First-principles data

1. C13H12O5 [P21]: r²SCAN+rVV10 shortest C–H distance 1.08 Å, shortest C–O distance 1.21 Å, first-neighbor distance r(C–C) 1.36 Å